Calculated properties

Crystal  Symmetry  System  Method  Remark  Conduction-band effective mass [m₀]  experiment
2H delafossite AgAlO2  -  applied [11-20]–[1-100] shear of +1.2%  WC  -  0.49  -
As2Se3  C2/m, no. 12  P = 3 GPa  GLLB-SC  -  0.23  As2Se3 (phase not stated) at ambient pressure: electron mass 0.36 m_e
ordered Zr0.75Ti0.25Se2  P-43m, no. 215  -  HSE06 hybrid DFT  doubtful  0.80  -
ordered NaSe0.5S0.5  P63mc, no. 186  under biaxial strain of -0.8% in the (10-10) plane  GLLB-SC  -  0.49  -
Li2MgCdAs2 (lithium magnesium cadmium arsenide)  P-4m2, no. 115  -  DFT (PBEsol)  -  0.08  -
NaBa2O6At  Fm-3m, no. 225  -  r2SCAN meta-GGA  -  0.48  -
CaHfPb2O6 (calcium hafnium lead oxide)  P4mm, no. 99  -  TASK  -  0.28  -
InAlBP3  Imm2, no. 44  -  EV93  -  0.43  -
AgMnZnAsTe4  I-4, no. 82  -  AM05  doubtful  2.76  -
C6H4FN3  Fdd2  -  rVV10  doubtful  4.75  -
ZnAl2ZrN4 (zinc aluminum zirconium nitride)  Pm, no. 6  -  DFT (PBEsol)  -  0.35  -
AlGeTe3  P-31m, no. 162  -  AK13  -  0.37  -